| formula | space group | theory | result |
|---|---|---|---|
| La2Cu3GaAl4 | P-4m2 | DFT-r2SCAN | average volume per atom 19.0 Å³/atom |
| Al1 Nb1 Pt1 | P6<sub>3</sub>/mmc | DFT-r2SCAN | formation energy -0.76 eV/atom |
| Ba1 La1 Mn1 Nb1 O6 | P1 | r2SCAN+U | ⟨q<sub>Bader</sub>⟩(Ba) 1.57 e; ⟨q<sub>Bader</sub>⟩(La) 2.16 e; ⟨q<sub>Bader</sub>⟩(Mn) 1.55 e; ⟨q<sub>Bader</sub>⟩(Nb) 2.80 e; ⟨q<sub>Bader</sub>⟩(O) -1.35 e |
| Fr2 Np1 O3 | Cmc2<sub>1</sub> | r2SCAN+U | Bader volume averaged over Fr sites 38.6 Å³; Bader volume averaged over Np sites 19.6 Å³; Bader volume averaged over O sites 18.0 Å³ |